First-principles data

OH-terminated α-cristobalite SiO$_2$(101) bearing 4.9 single Si–OH groups per square nanometer, N atom (in C12H31MoN4; bonded to 2 C and Mo; N-C 1.45 Å, N-Mo 1.97 Å) of the adsorbed product of the step O-H* + Mo(NtBu)2(NMe2)2 → O-Mo(NtBu)(NHtBu)(NMe2)2*, 0.61 nm⁻² coverage by r²SCAN ΔSCF on r²SCAN+rVV10 geometries (remark: its lab check passed, but had no case like this; the product may have lower forms) => N 1s core-electron binding energy (CEBE) from the adsorbate-free substrate's vacuum level on a scale anchored to one measured line 403.39 eV
β-Si3N4(0001) with 6.0 NH2 and 6.0 NH per nm², surface N atom (bonded to 2 H and Si, and to Al of the adsorbate; donating an H bond to N; level with the adsorbate-free surface's top heavy atom; one of 2 alike) beside the adsorbed product of the step N-H* + AlCl3 → N-AlCl2* + HCl, coverage 0.67 per nm² by PBEsol ΔSCF on r²SCAN+rVV10 geometries (remark: its lab check passed, but had no case like this; the product may have lower forms) => N 1s core-electron binding energy (CEBE) from the adsorbate-free substrate's vacuum level on a scale anchored to one measured line 402.88 eV, E$_B$(N 1s) − E$_B$(substrate N 1s) 2.33 eV
HfO$_2$ (amorphous, 6.7 surface OH per nm²), N atom (bonded to 2 C and Si, and to Hf of the surface) of intact adsorbed trimethyl(pyrrolidino)silane, 0.84 nm⁻² coverage by r²SCAN ΔSCF on r²SCAN+rVV10 geometries (remark: its lab check passed, but had no case like this; one small patch, and a learned potential made the glass) => N 1s core-electron binding energy (CEBE) from the adsorbate-free substrate's vacuum level on a scale anchored to one measured line 403.23 eV